Calculated properties

The initial uptake of bis(cyclopentadienyl)dihydridomolybdenum after the inhibitor aniline (100 Pa; a layer with a one-molecule gap in each cell wherever it stays) on clean Mo(110) vs. a-Si3N4 bearing 4.3 NH2/nm² and 4.3 NH/nm² (precursor pressure at the surface 10 Pa) was studied in transition-state theory on optB88-vdW//r2SCAN+rVV10 (no better than guessing on published processes) (remark: r2SCAN+rVV10 missed its lab check on sticking probabilities; first steps on ideal surfaces, not a film's selectivity; one patch of a glass that a learned potential made; the slab has a lower form; this approach missed its lab check on selectivity; uptake on Mo(110) may be too high), where its log10 of the Mo(110)/Si3N4 uptake rate ratio at 150 °C equals 18.5, its log10 of the Mo(110)/Si3N4 uptake rate ratio at 250 °C equals 16.1 and its log10 of the Mo(110)/Si3N4 uptake rate ratio at 350 °C equals 14.3.